First-principles data

monoclinic Bi₂SSb₂Se₂Te₃ [Pm] / PBE+D3 (remark: doubtful: it includes the strain energy of another functional's geometry) / energy of mixing from Bi2Sb2STe5 and Bi2Sb2SSe5 in the Pm structure: 4.089 meV/atom